{"formula": "diamond cubic Si", "sg": "Fd-3m", "case": "interstitial H, net spin 0 μB at charge +1 and 1 μB at charge 0", "xc": "DD-r2SCAN", "remark": "one charge is never the lowest (negative U); such values missed their lab check", "relaxation energy in charge state +1, from the equilibrium geometry of charge state 0 [eV]": 0.05, "Huang-Rhys parameter for charge state +1, from the relaxed geometry of charge state 0": 1.3, "effective phonon energy ħΩ in charge state +1, along the +1/0 configuration coordinate [meV]": 35, "relaxation energy in charge state 0, from the equilibrium geometry of charge state +1 [eV]": 0.05, "Huang-Rhys parameter for charge state 0, from the relaxed geometry of charge state +1": 1.3, "effective phonon energy ħΩ in charge state 0, along the +1/0 configuration coordinate [meV]": 34}
{"formula": "β-silicon nitride", "case": "complex of a vacancy on the nitrogen sublattice and a germanium-for-silicon substitution, 3-fold Si-coordinated N site, mean distance 1.73 Å, total magnetic moment 0 μB for q = +3 and 1 μB for q = +2", "xc": "r²SCAN", "remark": "one charge is never the lowest (negative U); one charge would lose its carrier to a band; such values missed their lab check", "relaxation energy in charge state +2, from the equilibrium geometry of charge state +3 [eV]": 2.25}